Simulation summary

Q: What does r2SCAN+rVV10 give for the bismuth tantalum oxide Bi₁₂TaO₂₀ [I23, #197]?
A: The mass density is 9.34 g/cm³, the energy relative to competing phases is 43 meV atom⁻¹, the cohesive energy (E_coh) is 4.40 eV/atom and the DOS at the Fermi level is 0.14 per eV per atom.

Task: estimate the r2SCAN+rVV10 result for Li2MgBr4 [Cmmm].
Answer: compression modulus 25 GPa

Q: What does r2SCAN give for Zr2Si2AsS [P4/nmm]?
A: The shear modulus is 94 GPa and the Young modulus is 228 GPa.

Task: estimate the r2SCAN result for a neutral vacant Se site in sodium lithium molybdenum selenide Na₃LiMo₆Se₈ [P1̄, #2] (selenium chemical potential at its upper limit).
Answer: formation energy 3.16 eV

Task: estimate the r2SCAN result for Li₆Si₂O₇ [R3̄, #148].
Answer: shear modulus 33 GPa and Young modulus 87 GPa

Q: What does HSE06+D3 give for Zn4OTe2S [I-4]?
A: The calculated smallest direct gap is 1.77 eV, the calculated energy gap including spin-orbit interaction is 1.67 eV, the mass density is 5.74 g/cm³ and the energy relative to competing phases is 108 meV atom⁻¹.

Task: estimate the r2SCAN result for ZnMn2N3 [R3m].
Answer: mass density 6.20 g/cm³, energy relative to competing phases 46 meV atom⁻¹, cohesive energy (E_coh) 4.07 eV/atom and DOS at the Fermi level 0.11 per eV per atom

Task: estimate the PET-MAD, on structures that it relaxed and DFT didn't result for the (100) surface plane of YNi₄In intermetallic [F4̄3m, #216] (remark: on (100), with the saddle 0.28 eV below the gas).
Answer: dissociative adsorption barrier of gas-phase NH₃ (MLIP, on MLIP-relaxed structures) 0.00 eV

Task: estimate the DD-RSH-CAM with spin-orbit coupling result for NaBTeO₅ [C2/c, #15].
Answer: calculated bandgap 5.76 eV

Task: estimate the the study of doping limits (r2SCAN, against HSE06's band edges) result for Cu₂Ga₂TeSe₃ [C2, #5].
Answer: n-type doping limit below the conduction band minimum 0.46 eV and p-type doping limit above the VBM -0.19 eV

Q: What does HSE06 give for the nickel titanium oxide NiTi₂O₅ [Cmcm, #63]?
A: The highest magnetic moment on any atom is 1.69 Bohr magnetons, the μ_0M_s is 0.00 T and the E(lowest non-FM order) − E(FM) is -2 meV per magnetic atom.

Task: estimate the r2SCAN result for the (20-1) surface of GaHf6N3 [P21/m].
Answer: vacuum work function 4.17 eV

Q: What does r2SCAN give for the hafnium zirconium nitride Hf₂Zr₆N [P3̄m1, #164]?
A: The E_form is -0.42 eV/atom.

Q: What does r2SCAN give for SrPd intermetallic [Pm3̄m, #221]?
A: The mass density is 6.34 g/cm³, the cohesive energy (E_coh) is 3.48 eV/atom and the DOS at the Fermi level is 0.30 per eV per atom.

Q: What does HSE06 give for the gadolinium magnesium nitride GdMg₃N₃ [P6₃/mmc, #194]?
A: The calculated bandgap is 2.49 eV.

Task: estimate the PBEsol result for the uranium hafnium carbide UHf₃C₄ [P4/nmm, #129].
Answer: compression modulus 223 GPa